Calculated properties

hybrid DFT (HSE06) predicts that a neutral missing antimony atom (VSb) (4-fold site) in tetragonal BaAgCuSb₂ (space group P4/nmm) (30-atom cell) has a mean density of states in a window of roughly ±0.4 eV centred on E_F of 0.268 states/eV per atom.

hybrid DFT (HSE06) predicts that a neutral copper-on-magnesium antisite defect (CuMg) in monoclinic Mg₂ScCu₉ (space group C2/m) (36-atom cell) has a mean density of states in a window of roughly ±0.4 eV centred on E_F of 0.357 states/eV per atom.